Computed values

Compound & System & Theory & Remark & Harmonic free energy of adsorption at 10 Pa and 200 °C [eV] & Harmonic free energy of adsorption at 10 Pa and 300 °C [eV] & Harmonic free energy of adsorption at 10 Pa and 400 °C [eV] \\
\hline
Al(acac)Cl2 adsorbed on Al/Cu-terminated η2-CuAl(001) (axes b < c < a) & acac: acetylacetonate & optB88-vdW//rev-vdW-DF2 & the same calculation in rev-vdW-DF2 missed its lab check on binding energies & -1.09 & -0.78 & -0.46 \\
AlH2(EtCp) adsorbed on Al/Ru-terminated RuAl(110) & - & rev-vdW-DF2 & this method missed its lab check on binding energies; an adsorbate's ring lies on the surface, and has nearly left its metal & -2.98 & -2.66 & -2.35 \\
HfCpCl3 adsorbed on Hf/N-terminated HfN(100) & - & optB88-vdW//rev-vdW-DF2 & the same calculation in rev-vdW-DF2 missed its lab check on binding energies & -2.15 & -1.84 & -1.54 \\
CH$_3$C(CH$_2$)OH_ads on iridium (100) & - & optB88-vdW//rev-vdW-DF2 & the same calculation in rev-vdW-DF2 missed its lab check on binding energies & -0.41 & -0.12 & 0.16 \\
SiI4 adsorbed on Co/Si-terminated CoSi2(110) & - & r²SCAN+rVV10//rev-vdW-DF2 & the same calculation in rev-vdW-DF2 missed its lab check on binding energies & -0.01 & 0.24 & 0.50 \\
CHCCHCCF$_2$ adsorbate on Al/Cu-terminated θ-phase CuAl$_2$(101) & - & optB88-vdW//rev-vdW-DF2 & the same calculation in rev-vdW-DF2 missed its lab check on binding energies & -1.62 & -1.30 & -0.97 \\
MoOI$_2$ on a tetragonal MoSi$_2$(110) surface terminated by both Mo and Si atoms & - & optB88-vdW//rev-vdW-DF2 & the same calculation in rev-vdW-DF2 missed its lab check on binding energies & -3.65 & -3.33 & -3.01 \\
PtF$_4$_ads on platinum (111) & - & r²SCAN+rVV10//rev-vdW-DF2 & the same calculation in rev-vdW-DF2 missed its lab check on binding energies & -2.06 & -1.80 & -1.54 \\
Al(N(CH3)2)2(EtCp) adsorbed on Al-terminated NiAl(100) & - & r²SCAN+rVV10//rev-vdW-DF2 & the same calculation in rev-vdW-DF2 missed its lab check on binding energies; an adsorbate's ring lies on the surface, and has nearly left its metal; some starts fell apart, so it may be short-lived & -2.67 & -2.29 & -1.90 \\